Computed values

- SiI* dissociation to I* and Si* on Si-terminated IrSi(011) (indexed with b < a < c): optB88-vdW//rev-vdW-DF2 (remark: the same calculation in rev-vdW-DF2 missed its lab check; an adsorbate has partly split) activation energy from the adsorbed reactant 0.07 eV
- amorphous In-Ga-Zn-O (In:Ga:Zn = 1:3:6), O atom (neighbours Zn at 1.91 Å (which has 3 O), Zn at 1.97 Å (4 O), Zn at 2.17 Å (4 O), In at 2.18 Å (5 O); 1.92 Å from the defect) at an O vacancy holding one H (charge 0; as H on metal; the missing O was bonded to 1 In and 2 Zn; nearest metals Zn at 1.8 Å, In at 2.2 Å, Zn at 2.5 Å, Zn at 2.8 Å and Zn at 3.0 Å): HSE06 on r2SCAN geometries (remark: a learned potential made the glass; it may ionize in a larger cell; this form is never the stable one in HSE06) l = 0 component of the spin population in the atom's PAW augmentation sphere 0.010 electrons, l = 1 projected spin population in the atom's PAW augmentation sphere 0.074 electrons
- decomposition of surface-bound NH2N to surface-bound NH2 and nitrogen adatom on Ni(111): harmonic transition-state theory on r2SCAN+rVV10//rev-vdW-DF2 (remark: the same calculation in rev-vdW-DF2 missed its lab check on barriers) log10 of the rate constant of the forward reaction in s⁻¹ at 200 °C 3.9, log10 of the rate constant of the forward reaction in s⁻¹ at 300 °C 5.3, log10 of the rate constant of the forward reaction in s⁻¹ at 400 °C 6.4, log10 of the reverse rate coefficient in s⁻¹ per surface site at 300 °C, for unit coverages of the reacting species -2.6
- CH3CH(O)CH2N(CH2)CH2 on Ni-terminated δ-Ni2Si(100), indexed with b < a < c: rev-vdW-DF2 d(C_ads–Ni_surf), shortest 2.02 Å, d(O_ads–Si_surf), shortest 1.75 Å, d(O_ads–Ni_surf), shortest 2.13 Å, max. C-N bond length (adsorbate) 1.46 Å, d_max(C-C) within the adsorbate 1.53 Å, d_C–O of the adsorbed species 1.44 Å
- beta-Ga2O3 (C2/m, monoclinic), P_{O}, threefold-coordinated O site with two tetrahedral Ga neighbors, +1 charge state, P displaced off-site, free-carrier scattering neglected, defect concentration 1×10²⁰ cm⁻³: r2SCAN + T-matrix and Boltzmann transport (remark: this method missed its lab check on dopants that give free carriers; the defect's scattering is probably a little low) average phonon-defect scattering rate at 1.5 THz 2.1 ns⁻¹, average phonon-defect scattering rate at 2 THz 13 ns⁻¹, average phonon-defect scattering rate at 3 THz 100 ns⁻¹, average phonon-defect scattering rate at 4 THz 110 ns⁻¹, average phonon-defect scattering rate at 6 THz 100 ns⁻¹
- isolated neutral Ga–Sr diatomic system, lowest-energy electronic solution found, head-on encounter, energy as ECM: scalar-relativistic CCSD(T) (remark: not checked against measurements) minimum internuclear distance at a collision energy of 1000 eV 0.610 Å, minimum internuclear distance at a collision energy of 3000 eV 0.4259 Å
- intermediate in the aqueous cleavage of the Si-F bond of Si(OSiH3)3-F (a cluster model of fluorinated SiO2) by OH⁻, 3 further explicit waters, etchant at 1 mol/L, associative path; at this point: adduct: B3LYP-D4/C-PCM length of the Si–F bond to the leaving group 1.744 Å
- α-cristobalite SiO2(101) (Si-H coverage 4.9 nm⁻²), reaction Si-H* + BuSH → Si-SBu* + H2 (BuSH = butanethiol), lateral cell area 1.63 nm², under 10 Pa of gas: transition-state theory on r2SCAN+rVV10 (remark: not checked against measurements) log10 A (s⁻¹) for desorption of the gaseous product at 250 °C 10.7, decadic logarithm of the rate constant for release of the gaseous product from the surface in s⁻¹ at 250 °C 11.4
- polar orthorhombic (Pca21) HfO2 with Ca on 3.12% of the cation sites and compensating vacancies on 1.56% of the O sites, clamped to the polar phase's (001) plane at 0% biaxial strain, in its own lowest orientation, one quasi-random Hf31CaO63 cell: LDA (remark: not checked against measurements) computed band gap Eg (counting any defect levels) 3.59 eV
- a-HfO2 with a surface OH coverage of 6.7 per nm², reaction [C4H7O2]* + HfCp(NMe2)3 → NMe2* + [C4H7O2]Hf(C5H5)(NMe2)2* (HfCp(NMe2)3 = (cyclopentadienyl)tris(dimethylamido)hafnium) at a full inhibitor layer of butanoic acid (bound by nPrCOOH + OH* → C4H7O2* + H2O; 5.0 per nm²), simulation cell cross-section 1.19 nm²: ωB97M-V//r2SCAN+rVV10 (remark: not checked against measurements; from a constrained structure, not a true saddle; one patch of a glass that a learned potential made) transition-state energy referenced to the reactants at infinite separation 2.73 eV, activation barrier from the adsorbed state 3.70 eV
- the gas-phase reaction Pd(EtCp)2 → Pd(EtCp) + EtCp: a collision-limit estimate on r2SCAN-D4//PBE0-D3(BJ) (remark: not checked against measurements; a ground state's spin is unsure) log10 of an upper bound on the high-pressure rate constant in s⁻¹ at 200 °C -8.3, log10 of an upper bound on the high-pressure rate constant in s⁻¹ at 300 °C -3.3, log10 of an upper bound on the high-pressure rate constant in s⁻¹ at 400 °C 0.2
- Si0.5Ge0.5(100)(2×1) at 1 ML H coverage (one H on each dimer atom), reaction Ge-H* + HfCl4 → Ge-HfCl3* + HCl, lateral cell area 1.22 nm², under 10 Pa of gas: transition-state theory on HSE06-D3(BJ)//r2SCAN+rVV10 (remark: r2SCAN+rVV10 missed its lab check on sticking probabilities; one random arrangement of the alloy; with estimated vibrations) log10 of the forward rate constant from the adsorbed state (s⁻¹) at 250 °C -0.3